Simulation summary

At the DFT-r2SCAN level, ScIn5Y2N8 in Pm shows a mixing energy relative to Sc₃YN₄ and In₃YN₄ in the P21/m structure of 13.46 meV/atom.